| Crystal | System | Method | Remark | Result |
|---|---|---|---|---|
| a Ga dangling bond (backed by three N) with Si in place of the Ga near the interface of Si3N4 on the polar faces of Al0.25Ga0.75N | 0.6 Å into the Al0.25Ga0.75N from interface 1, the metal face, (0001), of Al0.25Ga0.75N against Si3N4 | DFT-HSE06 | one site in one model; this method missed its lab check | Et − Ev (+1/0), Al0.25Ga0.75N 2.55 eV |
| interstitial O near the interface of SiO2 on the polar faces of Al0.25Ga0.75N | 0.5 Å into the amorphous SiO2 from interface 2, the N face, (000-1), of Al0.25Ga0.75N against SiO2, bonded to 1 Ga + 1 Si at charge +2, bonded to 1 Ga + 1 Si at charge -2 | TASK | one site in one model; a metastable level in HSE06; the defect moves or rebonds away from this site; its depth differs with its charge; the same calculation in HSE06 missed its lab check | Et − Ev (0/-1), Al0.25Ga0.75N 2.60 eV |
| interface-adjacent O interstitial in the Al2O3/Al0.25Ga0.75N(0001) heterostructure | 5.4 Å into the Al0.25Ga0.75N from interface 2, the N face, (000-1), of Al0.25Ga0.75N against Al2O3, bonded to 2 Al + 2 Ga at charge +2, bonded to 2 Al + 1 N at charge 0 | DFT-HSE06 | one site in one model; includes a wider rearrangement of the stack; the defect moves or rebonds away from this site; this method missed its lab check | Et − Ev (+2/0), Al0.25Ga0.75N 1.38 eV; (+2/0) charge transition level below the CBM of Al0.25Ga0.75N 2.34 eV; ε(+2/0) − E_VBM, a-Al2O3 2.42 eV; trap depth below the conduction band of amorphous Al2O3, +2/0 transition 3.01 eV |